{"compound": "PtTe3", "space_group": "Ia-3d", "method": "r2SCAN+rVV10, from the optical spectrum", "Drude plasma energy ħω_p [eV]": 5.19}
{"compound": "ZnGaAlGeN4", "space_group": "I-4", "system": "temperature: 600, bands: hse06, carriers: holes, doping: 21", "method": "strained cells' levels (r2SCAN, without spin-orbit coupling)", "valence-band deformation potential [eV]": 1.3}
{"compound": "Sr4Sb2Te", "space_group": "I-42d", "system": "(001) slab", "method": "r2SCAN+rVV10", "surface formation energy [J/m²]": 0.8}
{"compound": "Hg2As3P", "space_group": "P212121", "system": "(112) slab", "method": "r2SCAN", "remark": "may be polar", "surface formation energy [J/m²]": 0.4}